First-principles data

A Sb-on-Ge substitution (SbGe) in rhombohedral ordered Mg1.5Zn0.5GeO4 (R-3m) (on 1 of 4 sublattice sites) was studied in LDA (remark: doubtful: it includes the strain energy of another functional's geometry), where its substitution energy E_sub equals 2.67 eV.